DFT results

Q: What does hybrid DFT (HSE06) give for CrV(BO3)2 (R-3)?
A: The net magnetic moment μ is 0.5 μ_B/atom.

Q: What does DFT (r2SCAN) give for MnCuGe (P6₃mc)?
A: The net magnetic moment μ is 1.3 μ_B/atom.

Task: estimate the DFT (r2SCAN) result for orthorhombic Y₃Ge₅.
Answer: net magnetic moment μ 0.0 μ_B/atom

Task: estimate the r2SCAN+U result for Cs₅CuNi₂O₈ (Immm).
Answer: net magnetic moment μ 0.0 μ_B/atom

Q: What does r2SCAN+U give for CaScMoO₄ (Imma)?
A: The net magnetic moment μ is 0.0 μ_B/atom.

Task: estimate the DFT (r2SCAN) result for Sm₂WSiO₈ (I4̄m2) (remark: 4f moments left out).
Answer: net magnetic moment μ 0.0 μ_B/atom

Task: estimate the HSEsol result for delafossite AgTaN2 (R-3m).
Answer: net magnetic moment μ 0.0 μ_B/atom

Task: estimate the DFT (r2SCAN) result for VWCN (Pmm2).
Answer: net magnetic moment μ 0.0 μ_B/atom

Q: What does r2SCAN+U give for CaMnCl4 (Fdd2)?
A: The net magnetic moment μ is 0.0 μ_B/atom.

Task: estimate the DFT (r2SCAN) result for SbSI (F-43m).
Answer: net magnetic moment μ 0.0 μ_B/atom

Task: estimate the r2SCAN+rVV10 result for Tl₄CdTe₃ (Ibam).
Answer: net magnetic moment μ 0.0 μ_B/atom

Q: What does DFT-PBE give for NiBO₃ (R3̄)?
A: The net magnetic moment μ is 0.0 μ_B/atom.